First-principles data

Within DFT-HSE06, Cs2MgCl4 (space group I4/mmm) is found to have a B_0 of 18 GPa.

Within DFT-PBEsol, a (11-20)-oriented surface of barium calcium bismuth oxide (Ba2CaBiO6) (space group R-3) (9.2-Å-thick slab) is found to have a mean density of states in a window of roughly ±0.2 eV centred on E_F of 1.045 states/eV per atom.

Within DFT (LDA), a (110)-oriented surface of iron monoaluminide (space group Imma) (9.6-Å-thick slab) is found to have a magnetization M of 0.94 Bohr magnetons per atom.

Within PET-MAD-S 1.6 (machine-learned potential), hafnium titanium gallium silicide (Hf3TiGa2Si4) (space group Cm) is found to have a volume of 16.4 Å³ per atom.